When Sr2GeSe4 (space group No. 62) is calculated with r²SCAN, the net spin moment is 0.00 μB/atom.
We ran r²SCAN on hexagonal perovskite Ba8CoNb6O24 (remark: the magnetic order is undecided) and found that its net spin moment is 0.08 μB/atom.